Computed values

Formula & Space group & Functional & Result \\
\hline
NdIrGe2 & Immm & DFT (r2SCAN) & reflectance (450 nm) 44 %; reflectance (550 nm) 42 %; reflectance (633 nm) 44 %; reflectance (650 nm) 44 % \\
orthorhombic Mg$_4$NiY & Pmma & DFT (r2SCAN) & elastic constant (C44) 44.8 GPa; elastic constant (C55) 35.2 GPa; elastic constant (C66) 55.1 GPa \\
tetragonal Ga$_4$Ir$_5$Mn & P4/mmm & DFT (r2SCAN) & largest spin moment within a sphere 3.92 μB \\
Pd5Ga6 & Immm & DFT (r2SCAN) & formation energy -0.53 eV/atom \\
hexagonal Ba$_5$Ca$_5$Sr & P$\bar{6}$m2 & DFT (r2SCAN) & largest spin moment within a sphere 0.19 μB \\
rhombohedral CTa$_2$Te$_2$ & R$\bar{3}$m & r²SCAN+rVV10 & electrons per atom (filled shells, Te 5p) 4.2; band centre from the Fermi level (filled shells, Te 5p) -3.48 eV \\
rhombohedral Ag$_2$Br$_6$CaHg & R3 & r²SCAN+rVV10 & electron mass (in the ab plane) 0.37 m_e; electron mass (along c) 0.44 m_e \\
C12H11N3O4 & P21 & r²SCAN+rVV10 shifted to the HSE06 gap & refractive index at 589 nm (nearly perpendicular to the bc plane) 1.65; refractive index at 589 nm (along b) 1.97; refractive index at 589 nm (at 4° from c) 2.03 \\